At the LAK on r2SCAN geometries level, an O atom (bonded to 2 In and 1 Ga at 1.89 to 2.16 Å) in a-InGaZnO (In:Ga:Zn = 1:4:1) (sample 2, generated by quenching, no defect introduced) (remark: such values missed their lab check; a learned potential made the glass) shows a NQCC C_Q for ¹⁷O of 4.95 MHz.

At the LAK on r2SCAN geometries level, an O atom (of a hydroxyl; neighbours Ga at 1.94 Å (which has 5 O), Zn at 2.25 Å (5 O), In at 2.39 Å (5 O); H at 0.969 Å; 0.97 Å from the defect) at an O vacancy holding two H (charge +2; as one H on metal and a hydroxyl; the missing O was bonded to 3 In and 1 Zn; nearest metals In at 2.0 Å, In at 2.3 Å, In at 2.4 Å, Zn at 2.4 Å and Zn at 3.0 Å) in amorphous InGaZnO4 (remark: such values missed their lab check; a learned potential made the glass) shows a NQCC C_Q for ¹⁷O of -6.74 MHz and a quadrupole asymmetry parameter η of 0.75.

According to LAK on r2SCAN geometries, an O atom (bonded to 3 In at 2.11 to 2.16 Å) in a-InGaZnO (In:Ga:Zn = 5:1:3) (sample 2, generated by quenching, no defect introduced) (remark: such values missed their lab check; a learned potential made the glass) has a NQCC C_Q for ¹⁷O of 3.76 MHz.

According to HSE06 on r2SCAN geometries, an O atom (bonded to 2 In and 1 Ga; 3.09 Å from the defect) at an O vacancy holding one H (charge -1; as H on metal; the missing O was bonded to 1 In and 2 Ga; nearest metals Zn at 1.7 Å, In at 1.8 Å, In at 2.3 Å, In at 2.4 Å and Ga at 3.5 Å) in a-InGaZnO (In:Ga:Zn = 4:1:1) (remark: such values missed their lab check; a learned potential made the glass; metals trap two of the electrons, and in HSE06 such forms are almost never as stable as charge +1) has a NQCC C_Q for ¹⁷O of 3.85 MHz.

According to HSE06 on r2SCAN geometries, an O atom (bonded to 1 In and 2 Ga at 1.82 to 2.19 Å) in amorphous In-Ga-Zn oxide (In:Ga:Zn = 2:1:1) (defect-free, quenched sample 4) (remark: such values missed their lab check; a learned potential made the glass) has a NQCC C_Q for ¹⁷O of 4.38 MHz.

At the HSE06 on r2SCAN geometries level, an O atom (of a hydroxyl; neighbours In at 2.29 Å (which has 6 O), In at 2.32 Å (5 O), In at 2.37 Å (4 O); H at 0.977 Å; 0.98 Å from the defect) at interstitial H (charge -1; as a hydroxyl; nearest metals In at 2.7 Å, In at 2.8 Å, In at 2.8 Å, Ga at 2.9 Å and Zn at 3.3 Å) in a-InGaZnO (In:Ga:Zn = 3:1:2) (remark: such values missed their lab check; a learned potential made the glass; it may ionize in a larger cell; metals trap two of the electrons, and in HSE06 such forms are almost never as stable as charge +1) shows a NQCC C_Q for ¹⁷O of -5.80 MHz and a quadrupole asymmetry parameter η of 0.21.

According to r²SCAN, an O atom (bonded to 4 In; 3.11 Å from the defect) at an O vacancy holding one H (charge +1; as H on metal; the missing O was bonded to 4 In; nearest metals In at 2.0 Å, In at 2.5 Å, In at 2.6 Å, In at 3.0 Å and In at 3.7 Å) in In$_{2}$O$_{3}$ (amorphous) (remark: such values missed their lab check; a learned potential made the glass; the sign means little, as η is near 1) has a NQCC C_Q for ¹⁷O of -3.10 MHz and a quadrupole asymmetry parameter η of 0.95.

According to r²SCAN, an O atom (bonded to 1 In and 2 Zn; 3.97 Å from the defect) at interstitial H (charge +1; as a hydroxyl; nearest metals Zn at 2.4 Å, Zn at 2.5 Å, In at 2.6 Å, Ga at 2.6 Å and In at 2.7 Å) in amorphous In-Ga-Zn oxide (In:Ga:Zn = 1:3:2) (remark: such values missed their lab check; a learned potential made the glass) has a NQCC C_Q for ¹⁷O of 4.68 MHz and a quadrupole asymmetry parameter η of 0.25.

At the r2SCAN with semicore states level, an O atom (bonded to 2 In and 2 Zn at 2.01 to 2.23 Å) (the higher in coupling of 2 such) in amorphous In-Ga-Zn oxide (In:Ga:Zn = 2:1:3) (defect-free, quenched sample 2) (remark: such values missed their lab check; a learned potential made the glass) shows a NQCC C_Q for ¹⁷O of 3.42 MHz.

According to LAK on r2SCAN geometries, an O atom (bonded to 2 In and 2 Zn; 3.79 Å from the defect) at interstitial H (charge -1; as a hydroxyl; nearest metals Zn at 2.4 Å, Zn at 2.5 Å, In at 2.7 Å, Zn at 2.8 Å and Zn at 3.3 Å) in a-InGaZnO (In:Ga:Zn = 1:1:2) (remark: such values missed their lab check; a learned potential made the glass; metals trap two of the electrons, and in HSE06 such forms are almost never as stable as charge +1; includes a lasting rearrangement of the glass) has a NQCC C_Q for ¹⁷O of 1.95 MHz.

At the LAK on r2SCAN geometries level, an O atom (bonded to 2 In and 2 Zn; 3.02 Å from the defect) at an O vacancy (charge 0; the missing O was bonded to 3 In and 1 Zn; nearest metals In at 1.5 Å, Zn at 1.8 Å, In at 2.3 Å, In at 2.9 Å and Zn at 3.3 Å) in a-InGaZnO (In:Ga:Zn = 5:1:6) (remark: such values missed their lab check; a learned potential made the glass) shows a NQCC C_Q for ¹⁷O of 3.47 MHz.

At the r2SCAN with semicore states level, an O atom (bonded to 1 In, 1 Ga and 1 Zn at 1.92 to 2.04 Å) in a-InGaZnO (In:Ga:Zn = 2:1:2) (sample 2, generated by quenching, no defect introduced) (remark: such values missed their lab check; a learned potential made the glass) shows a NQCC C_Q for ¹⁷O of 2.92 MHz.